Computed values

Within HSE06, MgAl₂Se₄ in I-42m is found to have a calculated E_gap of 3.08 eV. WMo₃SSe₇ in Pm was studied in DD-PBE0, where its calculated largest spacing between adjacent energy levels near the Fermi level equals 1.259 eV and its calculated highest occupied to lowest unoccupied eigenvalue gap equals 1.259 eV.